First-principles data

r2SCAN predicts that H diffusion along the coincidence interface of Ir(111) with TiN(001) (matched at 16:11 surface cells, rotated by 4.3°, TiN strained by 3.6% and 0.3%) (remark: this method missed its lab check; an idealized interface) has a segregation energy from its most stable site in bulk Ir (negative if bound) of -0.83 eV.

r2SCAN gives Mg impurity at the fcc Ir Σ9 (221)[1-10] symmetric tilt GB (GB solute coverage = 1.13 atoms nm⁻²) (remark: this method missed its lab check) a segregation energy from its most stable site in bulk Ir (negative if bound) (most stable site) of -0.24 eV.